GeHf₂N₂O₃ (No. 36) by HSE06 (remark: doubtful: it includes the strain energy of another functional's geometry) → energy of mixing from Hf3N2O3 and Ge3N2O3 in the Cmcm structure 80.81 meV/atom